First-principles data

1. PdMnBaAs₂ [I-4m2, No. 119]: r²SCAN n(Ba 5p) per atom summed over filled states 6.0, DOS-weighted average of E − EF over occupied Ba 5p states -13.80 eV, n(Mn 3d) per atom summed over filled states 5.5, DOS-weighted average of E − EF over occupied Mn 3d states -3.17 eV, n(Pd 4d) per atom summed over filled states 9.3, DOS-weighted average of E − EF over occupied Pd 4d states -3.28 eV
2. cobaltaustinite (CaCoAsO₅H): r2SCAN+U n(Co 3d) per atom summed over filled states 7.2, mean energy of the filled cobalt 3d states measured from the valence band edge -2.46 eV, n(H 1s) per atom summed over filled states 0.3, mean energy of the filled hydrogen 1s states measured from the valence band edge -6.98 eV, n(As 4s) per atom summed over filled states 0.5, mean energy of the filled arsenic 4s states measured from the valence band edge -9.53 eV
3. C₆H₈CdN₆O₆ [P2₁/c, No. 14]: r2SCAN+rVV10 n(Cd 4d) per atom summed over filled states 10, mean energy of the filled cadmium 4d states measured from the valence band edge -5.60 eV, n(C 2p) per atom summed over filled states 2.2, mean energy of the filled carbon 2p states measured from the valence band edge -5.28 eV, n(O 2p) per atom summed over filled states 4.9, mean energy of the filled oxygen 2p states measured from the valence band edge -2.87 eV
4. CsRbBiF6 [P-31c]: r²SCAN n(Cs 5p) per atom summed over filled states 6.0, mean energy of the filled cesium 5p states measured from the valence band edge -6.39 eV, n(Rb 4p) per atom summed over filled states 6.0, mean energy of the filled rubidium 4p states measured from the valence band edge -8.90 eV, n(Bi 6s) per atom summed over filled states 1.5, mean energy of the filled bismuth 6s states measured from the valence band edge -8.13 eV
5. ReTl₃ClF₆ [P4/mbm, No. 127]: r²SCAN n(Cl 3p) per atom summed over filled states 5.4, mean energy of the filled chlorine 3p states measured from the valence band edge -2.92 eV, n(F 2p) per atom summed over filled states 5.6, mean energy of the filled fluorine 2p states measured from the valence band edge -5.05 eV
6. C17H13NO5 [P-1]: r2SCAN+rVV10 n(N 2p) per atom summed over filled states 3.6, mean energy of the filled nitrogen 2p states measured from the valence band edge -4.18 eV
7. La₂BaTeO₇ [P2₁/c, No. 14]: r²SCAN n(Te 5s) per atom summed over filled states 0.7, mean energy of the filled tellurium 5s states measured from the valence band edge -8.61 eV, n(Te 5p) per atom summed over filled states 1.2, mean energy of the filled tellurium 5p states measured from the valence band edge -4.77 eV, n(O 2p) per atom summed over filled states 4.9, mean energy of the filled oxygen 2p states measured from the valence band edge -1.69 eV
8. TiCs₂P₄O₁₃ [P-1, No. 2]: r²SCAN n(Cs 5p) per atom summed over filled states 6.0, mean energy of the filled cesium 5p states measured from the valence band edge -5.33 eV, n(Ti 3d) per atom summed over filled states 1.9, mean energy of the filled titanium 3d states measured from the valence band edge -3.97 eV, n(P 3p) per atom summed over filled states 1.1, mean energy of the filled phosphorus 3p states measured from the valence band edge -5.37 eV
9. C8H7F3O [P212121]: r2SCAN+rVV10 n(F 2p) per atom summed over filled states 5.2, mean energy of the filled fluorine 2p states measured from the valence band edge -5.99 eV
10. CeIrGeH [P-6m2]: r²SCAN n(Ge 4s) per atom summed over filled states 1.4, DOS-weighted average of E − EF over occupied Ge 4s states -8.78 eV, n(Ge 4p) per atom summed over filled states 2.7, DOS-weighted average of E − EF over occupied Ge 4p states -2.82 eV, n(H 1s) per atom summed over filled states 1.0, DOS-weighted average of E − EF over occupied H 1s states -6.59 eV
11. PbLi₂GeS₄ [I-42m, No. 121]: r²SCAN n(S 3p) per atom summed over filled states 4.8, mean energy of the filled sulfur 3p states measured from the valence band edge -1.92 eV
12. Al₂MgB₂₈ [P1, No. 1]: r²SCAN n(Al 3p) per atom summed over filled states 1.3, mean energy of the filled aluminum 3p states measured from the valence band edge -7.78 eV, n(B 2p) per atom summed over filled states 2.5, mean energy of the filled boron 2p states measured from the valence band edge -4.94 eV